K$_2$GeCl$_4$F$_2$ (No. 12); r²SCAN with spin–orbit coupling; r²SCAN energy gap with spin-orbit interaction: 3.63 eV
GaBaON (No. 29); r2SCAN; shortest Ga–N distance: 1.91 Å; shortest Ga–O distance: 1.95 Å; shortest Ba–O distance: 2.65 Å